r²SCAN gives Ni4Rh3Zn in I4/mmm a Ni-site V<sub>zz</sub> of 2.39 ×10²¹ V/m², a η of the EFG at Ni of 0.82, a Ni quadrupolar coupling constant C<sub>Q</sub> (absolute value) of 9.35 MHz, a highest nuclear quadrupole resonance frequency of nickel of 5.17 MHz, a Zn-site V<sub>zz</sub> of 3.10 ×10²¹ V/m² and a η of the EFG at Zn of 0.00.

r²SCAN gives orthorhombic Ba<sub>2</sub>Ag<sub>4</sub>Sn<sub>5</sub> in #71 a Fermi-level density of states of 0.42 per eV per atom.

HSE06 predicts that monoclinic AgZn(SeO<sub>4</sub>)<sub>2</sub> in #12 has a computed band gap of 1.82 eV.

r²SCAN gives triclinic Lu<sub>4</sub>B<sub>3</sub>C<sub>4</sub> in #2 an unscreened Drude plasma frequency ħω_p of 3.52 eV, a minimum unscreened plasma energy over polarizations of 2.24 eV, a lowest plasmon energy of 18.86 eV, a solar energy absorption of an opaque layer of 59 %, a luminous transmittance of a 10 nm thick film of 46 % and a bandwidth of hyperbolic dispersion of 0.00 eV.

r2SCAN+U predicts that quadruple perovskite YbCu<sub>3</sub>Mn<sub>4</sub>O<sub>12</sub> has a nearest-neighbour Mn–O distance of 1.92 Å, a nearest-neighbour Cu–O distance of 1.95 Å and a nearest-neighbour Yb–O distance of 2.51 Å.

r²SCAN predicts that mimetite (Pb<sub>5</sub>(AsO<sub>4</sub>)<sub>3</sub>Cl) has an avg. Bader vol. (Pb) of 21.5 Å^3, an avg. Bader vol. (As) of 8.0 Å^3, an avg. Bader vol. (O) of 15.2 Å^3 and an avg. Bader vol. (Cl) of 26.9 Å^3.

r2SCAN+U shifted to the HSE06 gap gives monoclinic V<sub>3</sub>O<sub>7</sub> in #4 a refractive index extrapolated to infinite wavelength of 2.73, a clamped-ion dielectric permittivity ε(∞) of 7.43, a real part of the complex refractive index at 589 nm of 3.02, a long-wavelength Δn of 0.132, a Δn(589 nm) of 0.629 and an E<sub>onset</sub> (direct absorption, α = 1/μm) of 2.00 eV.

r2SCAN+U gives Mo2O4(PO4) in P212121 a bulk modulus K of 65 GPa.

r²SCAN predicts that monoclinic Ca<sub>3</sub>Ni<sub>4</sub>Al<sub>7</sub> in #12 has an absorption cross section per unit volume of a small sphere in water from 400 to 700 nm of 19 μm²/μm³ and an absorption cross section per unit volume of a small sphere in water from 700 to 1350 nm of 4.7 μm²/μm³.

r²SCAN predicts that orthorhombic WMo<sub>3</sub>B<sub>4</sub> in #44 has an elastic tensor component C<sub>44</sub> of 232 GPa, an elastic tensor component C<sub>55</sub> of 230 GPa and an elastic tensor component C<sub>66</sub> of 260 GPa.

r²SCAN predicts that Y2Ni2Ag3 in Cmmm has a reflectance dip wavelength of 550 nm and a reflectance at the dip of 52 %.

HSE06 gives tetragonal K<sub>5</sub>PtO<sub>2</sub>Te in #123 a computed band gap of 1.67 eV.

r2SCAN+U gives tetragonal AgCoPO<sub>4</sub> in #82 an elastic tensor component C<sub>11</sub> of 108 GPa, an elastic tensor component C<sub>12</sub> of 68.2 GPa, an elastic tensor component C<sub>13</sub> of 72.5 GPa, an elastic tensor component C<sub>33</sub> of 78.9 GPa, an elastic tensor component C<sub>44</sub> of 16.6 GPa and an elastic tensor component C<sub>66</sub> of 17.8 GPa.

r²SCAN predicts that orthorhombic HfZrPt<sub>2</sub> in #38 has a Re(ε) at 633 nm of -1.6 and an imaginary permittivity ε″ at 633 nm of 20.

r2SCAN+rVV10 gives triclinic C<sub>3</sub>H<sub>12</sub>B<sub>5</sub>NO<sub>10</sub> in #2 a 2p orbital population per C atom (occupied states) of 3.0, a DOS-weighted average of E − E<sub>VBM</sub> over occupied C 2p states of -2.90 eV, a 1s orbital population per H atom (occupied states) of 0.6, a DOS-weighted average of E − E<sub>VBM</sub> over occupied H 1s states of -5.39 eV, a 2p orbital population per B atom (occupied states) of 1.1 and a DOS-weighted average of E − E<sub>VBM</sub> over occupied B 2p states of -4.55 eV.

r²SCAN gives rhombohedral HfNb<sub>2</sub>Fe<sub>9</sub> in #166 a magnetic moment on the hafnium atom of -0.42 μB and a magnetic moment on the niobium atom of -0.70 μB.